slab model of the tetragonal HfO₂ (112) surface (P42/nmc, free-standing, 8 cation layers), Miller indices referred to a 3.6 × 3.6 × 5.2 Å cell, under -3% biaxial strain, clean surfaces by r2SCAN+rVV10 (remark: not checked against measurements) -> in-plane normal stress of the equally strained bulk along the 4.89 Å lattice vector (positive in tension) -16.29 GPa, σ22 for bulk material strained to match the film (axis 2 in-plane and perpendicular to the 4.89 Å cell edge, tension positive) -5.45 GPa, σ12 magnitude for bulk material strained to match the film (axis 1 along the 4.89 Å cell edge, axis 2 in-plane) 0.02 GPa